Calculations on the Zn6Ag3Au2 (100) surface in No. 12 (12.5 Å film) with optB86b-vdW (remark: doubtful) yield a vacuum work function of 4.59 eV. Calculations on LiRbCl2 in No. 129 with DFT-PBEsol yield an atomic volume of 25.3 Å³ per atom. With HISS, we obtain for the GaInS2 (100) surface in No. 11 (12.7 Å film) a valence band maximum below the vacuum level of 5.66 eV. Calculations on the Al3PAs2 (10-10) surface in No. 186 (3.4 Å film) with vdW-DF-cx yield an electron affinity (EA) of 3.18 eV. With DFT-PBEsol, we obtain for the (100) surface of RbCuCl3 in I4/mmm (13.6 Å film) a computed band-gap energy of 0.19 eV. With DFT-PBEsol, we obtain for the AlFe5Si4 (101) surface in No. 123 (5.4 Å film) a mean nearest-neighbour (NN) spacing of 2.330 Å, a height difference between the highest and lowest nuclei in the film of 4.907 Å and a shortest interatomic distance of 2.270 Å. With WC, we obtain for Pt3Al in P4/mbm a computed band-gap energy of 0.00 eV. With DFT-PBEsol, we obtain for the (100) surface of BaSn2Ge2 in I4/mmm (9.8 Å film) (remark: doubtful) a mean density of states in a window of roughly ±0.2 eV centred on EF of 0.444 states/eV per atom. Calculations on a neutral antimony vacancy defect (Vac_Sb) (site 7 of 7) in Al6GaSb7 in No. 160 (42-atom cell) with DFT-r2SCAN yield a total spin magnetic moment of the cell of 1 μB and a maximum atom-resolved spin moment of 0.148 μB. Calculations on phosphorus on the nitrogen site (P_N) (next to 6 Al) in Al3Sc2YN6 in No. 164 (1 in 24) with DFT-HSE06 yield a computed largest eigenvalue gap in the neighborhood of the Fermi level of 0.570 eV and a computed energy of the lowest unoccupied state relative to the highest occupied state of 0.570 eV. Calculations on a neutral platinum vacancy defect (Vac_Pt) (site 2 of 5) in Pt8Y2P in No. 8 (33-atom cell) with optB88-vdW yield a mean density of states in a window of roughly ±0.4 eV centred on EF of 0.478 states/eV per atom. With DFT-r2SCAN, we obtain for Be substituting for Sn in Ti5Sn3 in P63/mcm (1 in 12) a ΔE_sub of 1.09 eV.